First-principles data

[r²SCAN] O6RuSbZn (P42nm, No. 102), evaluated at temperature T = 600 K: lattice thermal conductivity along the a axis = 6.0 W/m-K, lattice thermal conductivity along the b axis = 6.0 W/m-K, c-axis phonon thermal conductivity kph = 6.7 W/m-K